In-Ga-Zn oxide (amorphous, 5:1:3 metal atomic ratio), In atom (bonded to 5 O at 2.09 to 2.27 Å), quenched sample no. 1, free of defects; r²SCAN (remark: such values missed their lab check, which had only other elements; a learned potential made the glass; the sign means little, as η is near 1); ¹¹⁵In NQCC (C_Q): 221 MHz; quadrupole asymmetry parameter η: 0.90
In-Ga-Zn oxide (amorphous, 3:1:1 metal atomic ratio), In atom (bonded to 5 O; 3.22 Å from the defect) at an O vacancy holding one H (charge -1; as H on metal; the missing O was bonded to 2 In and 1 Zn; nearest metals In at 1.6 Å, In at 2.1 Å, In at 2.2 Å, Zn at 2.6 Å and Zn at 3.1 Å); LAK on r²SCAN geometries (remark: such values missed their lab check, which had only other elements; a learned potential made the glass; it may ionize in a larger cell; metals trap two of the electrons, and in HSE06 such forms are almost never as stable as charge +1); ¹¹⁵In NQCC (C_Q): -315 MHz
amorphous-phase InGaZnO₄, In atom (bonded to 6 O; 3.64 Å from the defect) at interstitial H (charge -1; as H on metal; nearest metals Zn at 1.6 Å, Zn at 1.8 Å, In at 2.7 Å, In at 2.7 Å and Zn at 3.2 Å); HSE06 on r²SCAN geometries (remark: such values missed their lab check, which had only other elements; a learned potential made the glass; usually not the lowest form at this charge; includes a lasting rearrangement of the glass; the sign means little, as η is near 1); ¹¹⁵In NQCC (C_Q): 284 MHz
amorphous ternary oxide containing indium and gallium in a mole ratio of 3 to 1, In atom (bonded to 6 O; 3.91 Å from the defect) at an O vacancy holding two H (charge +2; as one H on metal and a hydroxyl; the missing O was bonded to 1 In and 2 Ga; nearest metals Ga at 1.7 Å, Ga at 2.2 Å, In at 2.4 Å, In at 3.2 Å and Ga at 3.4 Å); HSE06 on r²SCAN geometries (remark: such values missed their lab check, which had only other elements; a learned potential made the glass; includes a lasting rearrangement of the glass); ¹¹⁵In NQCC (C_Q): -185 MHz